DFT results

According to HSE06, the (Be$_{Ga}$–Cl$_{O}$) defect complex in β-gallium sesquioxide (charge +1, spin 1/2, on the Ga site with 4 O at a mean 1.84 Å and the O site with 3 Ga at a mean 1.91 Å, about C1 symmetry, nucleus: Cl with 1 Be at 2.15 Å and 2 Ga at 2.36 to 2.40 Å, part of the defect, 2.89 Å from the atom with the most spin) (remark: the isotropic part lacks core polarization; in a test radical the isotropic part was over 25% off the all-electron value) has a smallest-magnitude principal value of the ³⁵Cl hyperfine tensor of -1.43 MHz, a ³⁵Cl principal hyperfine coupling constant of intermediate magnitude of -1.50 MHz and a largest-magnitude principal value of the ³⁵Cl hyperfine tensor of 13.0 MHz.